Computed values

monoclinic Ta₂Hf₂Si₂O₁₃ in C2, no. 5 | PBE | E_f: -2.94 eV atom⁻¹